[MACE-MPA-0 (machine-learned potential)] Sn3SeTe2 [P-3m1], (10-10) surface, 11.4 Å film: surface energy = 0.24 J/m²
[vdW-DF2] NiSi [Pmmn], (010) surface, 11.4 Å film (remark: doubtful: it includes the strain energy of another functional's geometry): surface energy = 1.05 J/m²
[LDA] CuPt-ordered InGaAs2 [R3m], (11-20) surface, 4.2 Å film (remark: doubtful: it includes the strain energy of another functional's geometry): surface energy = 0.56 J/m²
[CHGNet 0.3.0 (machine-learned potential)] Ga2AlAs3 [P3m1], (11-20) surface, 10.1 Å film: surface energy = 0.31 J/m²